- Cs4Th2P6S18 (P-1): r2SCAN+SOC spin-splitting energy ΔE (VB) 0.00 meV, valence-band linear Rashba/Dresselhaus spin-splitting coefficient 0.00 eV Å, conduction-band spin splitting 0.00 meV, conduction-band spin-splitting coefficient α 0.00 eV Å